With DFT-PBEsol, we obtain for orthorhombic Ti3Ru2NiGa2Al in No. 38 an electronic density of states near the Fermi level (within about 0.2 eV) of 0.703 states/eV per atom.

With DFT-HSE06, we obtain for L12 Pt3Ag in No. 221 (remark: doubtful) an electronic density of states near the Fermi level (within about 0.2 eV) of 0.550 states/eV per atom.

Calculations on PbSnCdSe3 in I4mm with DFT-r2SCAN yield an electronic density of states near the Fermi level (within about 0.2 eV) of 0.050 states/eV per atom.

Calculations on orthorhombic ruthenium iridium oxide RuIrO4 in No. 65 (+1% [010] uniaxial strain) with optB88-vdW yield an electronic density of states near the Fermi level (within about 0.2 eV) of 0.485 states/eV per atom, a strain energy E_s of 1.404 meV atom⁻¹ and a uniaxial stress σ (positive in tension) of 4.241 GPa.